monoclinic GeO8Si3 (C2/m, #12) by r2SCAN meta-GGA → volume 8.2 A^3/atom